First-principles data

(101) face of α-cristobalite (SiO₂) bearing 4.9 single silanols (≡Si–OH) per square nanometre, reaction OH* + EtOH → OEt* + H2O (surface group's replacement), calculated in a cell of 1.63 square nanometers by HSE06-D3(BJ)//r²SCAN+rVV10 (remark: not checked against measurements) -> adsorption energy E_ads of the reactant (negative = exothermic) -0.84 eV, E_rxn (non-interacting reactants to non-interacting products) -0.06 eV, energy of reaction ΔEr at the most favourable site studied (reactants and products both separated) -0.16 eV, pre-desorption reaction energy E_rxn (vs. separated reactants) -0.81 eV, energy change on desorption of the product molecule (adsorbed → gas) 0.75 eV
CH₃(ads) on RuAl(110), mixed Al–Ru termination, 1.01 nm² of surface per periodic cell by rev-vdW-DF2 -> work function at an adsorbate density of 7.9 nm⁻² 3.83 eV, Bader net charge per adsorbed species (mean) at 7.9/nm² -0.40 e, work function at an adsorbate density of 8.9 nm⁻² 4.05 eV, Bader net charge per adsorbed species (mean) at 8.9/nm² -0.41 e, work function at an adsorbate density of 9.9 nm⁻² 4.21 eV, Bader net charge per adsorbed species (mean) at 9.9/nm² -0.40 e
Cu(P(CH3)3)Cp adsorbed on Al/Cu-terminated θ-CuAl2(101) by optB88-vdW//rev-vdW-DF2 (remark: the same calculation in rev-vdW-DF2 missed its lab check on binding energies; a bond is so stretched that an adsorbate may be little more than its pieces; some starts fell apart, so it may be short-lived) -> harmonic ΔG_ads at 200 °C, 10 Pa -0.49 eV, harmonic ΔG_ads at 300 °C, 10 Pa -0.21 eV, harmonic ΔG_ads at 400 °C, 10 Pa 0.06 eV
interstitial P in the subsurface of Si-terminated NbSi₂(101̄2), 1.0 × 10¹⁴ P atoms/cm², most stable position in the 2.15–4.3 Å depth range by rev-vdW-DF2 (remark: metastable, as a structure with a displaced host atom lies over 1 eV lower) -> Δz of P from the topmost clean-surface atoms (positive outward) -4.46 Å, minimum P–Si interatomic distance 2.21 Å, minimum P–Nb interatomic distance 2.62 Å, AIM atomic charge q_P -1.85 e